| compound | case | theory | remark | segregation energy relative to a substitutional site in bulk Ru (negative = favorable segregation) [eV] |
|---|---|---|---|---|
| Mn at the hcp Ru (21-31) twin grain boundary | solute swapped for a Ru atom 0.9 Å from the plane of the boundary, one per 0.93 nm² of boundary area | r²SCAN | this method missed its lab check | -0.38 |